N on O's site in amorphous InGaZnO4 of low density (5.24 g/cm³), at an O site originally bonded to Ga at 1.82 Å, In at 2.15 Å, In at 2.19 Å by HSE06 (remark: a learned potential made the glass; not checked against measurements, and a related check on crystals missed; the RPA puts such levels lower in energy; one site in one model) → (1+/1−) CTL below the CBM 0.91 eV